DFT results

With hybrid DFT (HSE06), we obtain for migration of the bromine interstitial in zinc-blende GaP (q=-1) (remark: The lowest form's or the saddle's largest moves, in the smaller cell and then in HSE06, add up to over 0.8 Å, so HSE06's value is less sure; In earlier runs, with structures that HSE06 relaxed itself, its barrier was 1.02 eV, so r2SCAN's may not suit this or the later methods; not checked against measurements) a migration barrier (in all three dimensions) of 1.17 eV.
Calculations on W migration by the interstitial mechanism in Al2O3 (corundum, charge +2, unpaired electrons: 2) with hybrid DFT (HSE06) (remark: 1 of the search's elastic bands or relaxations gave no result, which could hide a lower path; this method missed its lab check) yield a migration barrier (along [0 0 1]) of 3.86 eV.
With DFT (r2SCAN), we obtain for migration of the palladium interstitial in wurtzite GaN (q=0) (remark: this method missed its lab check) a migration barrier (within the (0 0 1) plane) of 0.64 eV.
Calculations on migration of the boron interstitial in polar orthorhombic HfO2 (q=+3) with hybrid DFT (HSE06) yield a migration barrier (along [0 0 1]) of 0.74 eV.
Calculations on migration of the fluorine interstitial in zinc-blende BN (q=-1) with hybrid DFT (HSE06) (remark: r2SCAN's barrier changed by -0.42 eV from the smaller supercell to the larger, so it may not be converged in the cell's size) yield a migration barrier (in all three dimensions) of 1.13 eV.
With HSE06 on a learned potential's paths, we obtain for migration of the calcium interstitial in Ba2CaWN4 in Fddd (ion charge: 2, path: the easiest) a migration barrier of 0.76 eV.
With DFT (r2SCAN), we obtain for the tin–vacancy pair moving on the silicon sublattice in 3C-SiC (q=-1, unpaired electrons: 1) (remark: The final single points moved r2SCAN's barrier by -0.13 eV, so it depends on the k-points, or on which electronic state a run finds; At the lowest form or the saddle a carrier is only weakly bound, and spreads over much of the supercell) a migration barrier (in all three dimensions) of 4.14 eV and a top of the highest hop in which the guest moves of 3.24 eV.
With hybrid DFT (HSE06), we obtain for migration of the germanium interstitial in zinc-blende GaAs (q=0) a migration barrier (in all three dimensions) of 0.80 eV.
With RPA+ on HSE06's orbitals, we obtain for migration of the copper interstitial in zinc-blende ZnSe (q=+1) (remark: this method missed its lab check) a migration barrier (in all three dimensions) of 0.33 eV.
Calculations on the yttrium–vacancy pair moving on the germanium sublattice in rutile GeO2 (q=-5) with hybrid DFT (HSE06) (remark: The guest and the vacancy have formal charges of one sign, so they may repel, and be kept together only by the definition) yield a migration barrier (within the (1 1 0) plane) of 2.63 eV and a top of the highest hop in which the guest moves of 2.38 eV.
With hybrid DFT (HSE06), we obtain for migration of the carbon interstitial in zinc-blende BAs (q=-2) a migration barrier (at least along [0 0 1]) of 1.44 eV.
With RPA+ on HSE06's orbitals, we obtain for N migration by the vacancy mechanism in BeO (wurtzite, on O's site, paired with a vacancy of O, charge -1) (remark: At the highest saddle the closed shell isn't the lowest electronic state; this method missed its lab check) a migration barrier (within the (0 0 1) plane) of 5.39 eV.